Calculated properties

| crystal | space group | case | method | volume [Å³/atom] |
|---|---|---|---|---|
| SiPb | P63mc | at 2 GPa | DFT (LDA) | 27.6 |
| NaLaRu2O6 | P4/mmm | - | MACE-MPA-0 (machine-learned potential) | 12.5 |